Calculated properties

Within r2SCAN, the (116)[1-10] symmetric tilt grain boundary in C11b WSi2 is found to have a closest Si-Si approach of 2.44 Å, a nearest-neighbor Si-W distance (shortest) of 2.50 Å and a closest W-W approach of 2.70 Å.
Within r2SCAN, Si (space group Fd-3m) (in compression along [111], other stresses relaxed) is found to have a shortest Si–Si bond length at peak stress among bonds present in the unstrained crystal of 2.24 Å and a longest Si–Si bond length at peak stress (bonds as defined in the unstrained crystal) of 2.34 Å.